DFT results

As measured, ZnSe (F-43m) has an ionisation energy of 6.82 eV (vacuum-cleaved surface).
Task: estimate the DFT-r2SCAN result for the (21-30) 6H-zinc selenide surface in P63mc, #186 (terminated by a half layer of ZnSe over ZnSe, from the bulk band edges).
Answer: ionization potential (IP) 5.95 eV

Task: estimate the DFT-HSE06 result for the (112) SnMgAg2S4 surface in I-4, #82 (terminated by a half layer of S over 2 S and Ag2MgSn, from the bulk band edges).
Answer: ionization potential (IP) 6.99 eV

Task: estimate the DFT-HSE06 result for the (010) surface of Ba2SiP2 in P21/c (ending in Ba over Ba and 2 P, from the bulk band edges).
Answer: ionization potential (IP) 2.34 eV

Task: estimate the DFT-HSE06 result for the (110) Bi4Au3Nd3 surface in I-43d, #220 (terminated by NdAu over Bi, from the bulk band edges) (remark: 4f levels left out).
Answer: ionization potential (IP) 4.26 eV